Computed values

At the HSE06 on r2SCAN geometries level, an O atom (bonded to 3 In and 1 Ga; 3.91 Å from the defect) at an O vacancy holding one H (charge +1; as H on metal; the missing O was bonded to 4 In; nearest metals In at 2.1 Å, In at 2.2 Å, In at 2.6 Å, In at 2.6 Å and In at 3.7 Å) in amorphous mixed oxide of indium, gallium and zinc in the atomic proportions 3:1:1 (remark: such values missed their lab check; a learned potential made the glass) shows a quadrupole coupling C_Q of ¹⁷O of 2.10 MHz.
At the harmonic transition-state theory on optB88-vdW//rev-vdW-DF2 level, the Al(CH$_{3}$)$_{2}$Cl* → Al(CH$_{3}$)$_{2}$* + Cl* step on the (101) face of Al/Cu-terminated θ-CuAl$_{2}$ (remark: the same calculation in rev-vdW-DF2 missed its lab check on barriers) shows a log10 of the forward rate constant in s⁻¹ (200 °C) of 12.6, a log10 of the forward rate constant in s⁻¹ (300 °C) of 12.8, a log10 of the forward rate constant in s⁻¹ (400 °C) of 12.9, a log10 of the backward rate constant in s⁻¹ (300 °C, per site at unit coverages) of 13.0 and a log10 of the reaction probability per collision from the gas (300 °C) of 0.0.